DFT results

## MgHgCd2S4 (space group I-42m, tetragonal)
r2SCAN and r2SCAN+rVV10 results
highest linear electro-optical (Pockels) coefficient: 5.53 pm/V
maximum electro-optic figure of merit n³r: 70.9 pm/V
max. EO figure of merit n³r/εr (εr parallel to the field): 6.88 pm/V

## Ba2Nb2O7 (space group Cmc21, orthorhombic)
DFT (r2SCAN) results
highest linear electro-optical (Pockels) coefficient: 43.0 pm/V
maximum electro-optic figure of merit n³r: 419 pm/V
max. EO figure of merit n³r/εr (εr parallel to the field): 6.07 pm/V

## Mg2ZnP2 (space group P3m1, trigonal)
DFT (r2SCAN) results
highest linear electro-optical (Pockels) coefficient: 1.19 pm/V
maximum electro-optic figure of merit n³r: 33.3 pm/V
max. EO figure of merit n³r/εr (εr parallel to the field): 1.48 pm/V

## Cu3TaTe4 (space group P-43m)
r2SCAN and r2SCAN+rVV10 results
highest linear electro-optical (Pockels) coefficient: 1.22 pm/V
maximum electro-optic figure of merit n³r: 32.0 pm/V
max. EO figure of merit n³r/εr (εr parallel to the field): 3.50 pm/V
refr. index: 2.974